DFT results

1. tetragonal TiSrO3 [No. 140], copper incorporated on the titanium sublattice (CuTi), charge -2, spin 1/2, about C1 symmetry, nucleus: Ti with 6 O at 1.86 to 2.06 Å, 3.84 Å from the atom with the most spin, mean of 2 alike: r2SCAN on HSE06 geometries (remark: some of the distortion may be the host's own) Voronoi spin population of the atom 0.015 electrons
2. gas-phase dissociative ionization e⁻ + GaMe(hfac) → GaMe + hfac⁺ (rearranged) + 2 e⁻, hfac: hexafluoroacetylacetonato: r2SCAN-D4//ωB97X-D3(BJ) (remark: not checked against measurements) 0 K thermochemical limit for the reaction 13.58 eV
3. A-La2O3, nickel incorporated on the lanthanum sublattice (NiLa), most stable configuration of each charge state: hybrid DFT (HSE06) (remark: the supercell may bias an open shell's anisotropy; not checked against measurements) change in defect formation energy at -1.5% volumetric strain under hydrostatic deformation, charge state 0 -38 meV, change in defect formation energy at +1.5% volumetric strain under hydrostatic deformation, charge state 0 17 meV, formation energy at -2% (001) biaxial strain relative to the unstrained crystal, q = 0 -422 meV, formation energy at +2% (001) biaxial strain relative to the unstrained crystal, q = 0 269 meV, E_form(ε = -1%) − E_form(ε = 0), uniaxial σ ∥ [100], q = 0, lowest-energy orientation -35 meV, E_form(ε = +1%) − E_form(ε = 0), uniaxial σ ∥ [100], q = 0, lowest-energy orientation 24 meV
4. 4H-SiC, niobium incorporated on the silicon sublattice (NbSi), Si(k) site, total magnetization 1 μ_B (q = 0) and 2 μ_B (q = -1): hybrid DFT (HSE06) (remark: such barriers missed their lab check, and real ones can be far lower) classical e⁻ capture barrier (CCD curve crossing, q_initial = 0) 0.00 eV, nonradiative electron capture barrier in the Marcus approximation, charge state 0 before capture 0.00 eV
5. rhombohedral Ca2N [No. 166], crystal structure from r2SCAN: HSE06 + Boltzmann transport with a constant relaxation time (remark: the same calculation in r2SCAN missed its lab check on Hall coefficients for a constant mean free path; without dispersion, so weakly bound layers or chains may lie too far apart; so anisotropic that a polycrystal's value can lie far from the mean) 295 K ordinary Hall coeff. (low field, B along a, − for electrons, + for holes) -8.42 ×10⁻¹⁰ m³/C, ordinary weak-field Hall coefficient at 295 K with the field along the c axis (negative for electron-like carriers) -4.57 ×10⁻¹⁰ m³/C, ordinary Hall coefficient R0 in the weak-field limit at 295 K, averaged over directions (negative for electron-like carriers) -7.13 ×10⁻¹⁰ m³/C
6. cubic InPd3 [No. 221], grain-boundary-free, perfectly rough surfaces (p = 0), orientationally averaged: PBEsol + a Boltzmann size-effect model (remark: not checked against measurements; its bulk resistivity comes from a calculation that missed its lab check) resistivity of a 5 nm wide square wire at 295 K 30.9 μΩ-cm, resistivity of a 10 nm wide square wire at 295 K 20.8 μΩ-cm, resistivity of a 20 nm wide square wire at 295 K 15.6 μΩ-cm, resistivity of a 50 nm wide square wire at 295 K 12.4 μΩ-cm
7. gaseous InMe2Br⁻, doublet, anion of: bromodimethylindium: ωB97X-D3(BJ) zero-point vibrational energy (ZPVE) 1.909 eV
8. bare Cu(111), reaction RuO4 → RuO4* (between the inhibitors) at a full inhibitor layer of benzotriazole (bound by benzotriazole → C6H4N3* + ½ H2; 4.7 per nm²), less one molecule per cell,, 1.48 nm² cell: r2SCAN+rVV10 (remark: not checked against measurements; the adsorbed precursor is ionized, so this holds only at about one per cell; the inhibitors move aside, over an unknown barrier; the top may be a constrained point on the way into the layer) activation barrier from the adsorbed state 0.23 eV
9. zinc-blende GaSb [F-43m], interstitial Cr, in the growth that favours it most, with chemical potentials relative to the elements of -0.08 eV for Cr: r2SCAN+rVV10 with HSE06 band edges (remark: an unsure finite-size correction; a lower state may be missing; not checked against measurements) formation energy at the VBM for charge state +1 1.25 eV, defect formation energy E^f for a mid-gap Fermi level 1.69 eV
10. the CsCl-type RhAl(110) / about 10 Å of melt-quenched TiN / CsCl-type RhAl(110) junction, mean of 3 small samples, listed from the bottom up, close-packed rows parallel: r2SCAN + Landauer transport (remark: this method missed its lab check on sharp joins of pure metals; a learned potential made the glass) specific resistance 11.1 fΩ m²
11. cubic Rh [No. 225], (100) equi-biaxial tensile straining with free Poisson relaxation perpendicular to the plane: RPBE (remark: past the first instability in r2SCAN) mean in-plane Cauchy stress at a biaxial strain of 8% 19.8 GPa, mean in-plane Cauchy stress at a biaxial strain of 9.4% 20.5 GPa, mean in-plane Cauchy stress at a biaxial strain of 10% 20.4 GPa, mean in-plane Cauchy stress at a biaxial strain of 10.5% 20.1 GPa, mean in-plane Cauchy stress at a biaxial strain of 11% 19.6 GPa, mean in-plane Cauchy stress at a biaxial strain of 12% 16.8 GPa
12. gaseous BF2Br, name: bromodifluoroborane: ωB97X-D3(BJ) harmonic frequency 1 of 6 (lowest to highest) 296 cm-1, harmonic frequency 2 of 6 (lowest to highest) 353 cm-1, harmonic frequency 3 of 6 (lowest to highest) 573 cm-1, harmonic frequency 4 of 6 (lowest to highest) 636 cm-1, harmonic frequency 5 of 6 (lowest to highest) 1225 cm-1, harmonic frequency 6 of 6 (lowest to highest) 1443 cm-1